Computed values

Formula & Space group & Functional & Remark & Total magnetic moment per atom [μB per atom] \\
\hline
NbW7 & P4/mmm & DFT-r2SCAN & - & 0.00 \\
Pd7Te & Fm-3m & DFT-PBEsol & - & 0.00 \\
La$_{2}$ON & R-3m & DFT-r2SCAN & - & 0.00 \\
LiSmMo2O8 & P2/c & DFT-HSE06 & 4f moments left out & 0.00 \\
MgAl$_{2}$O$_{4}$ (magnesium aluminate) & Imma & DFT-r2SCAN & - & 0.00 \\
SrCu$_{2}$O$_{3}$ & Cmmm & DFT-r2SCAN & - & 0.00 \\
KNbAs$_{2}$O$_{8}$ & P2$_{1}$/c & DFT-r2SCAN & - & 0.00 \\
SrPd$_{2}$Ge$_{2}$ & I4/mmm & DFT-r2SCAN & - & 0.00 \\
Mg$_{2}$In$_{2}$Se$_{4}$S & P-3m1 & DFT-r2SCAN & - & 0.00 \\
Pd$_{13}$Ge$_{2}$ & P-1 & DFT-r2SCAN & - & 0.00 \\
Th5As4Te & C2/m & r2SCAN+rVV10 & - & 0.00 \\
AuSi & Cmcm & DFT-r2SCAN & - & 0.00 \\
V$_{2}$P$_{3}$O$_{10}$ & P2$_{1}$/m & r2SCAN+U & - & 0.00 \\
CuAlSnSe$_{4}$ & I-4 & r2SCANh & - & 0.00 \\
Er$_{2}$Rh$_{3}$Si & R-3m & DFT-r2SCAN & 4f moments left out & 0.00 \\
CaMn$_{2}$F$_{6}$ & P4$_{2}$/mnm & r2SCAN+U & - & 0.00 \\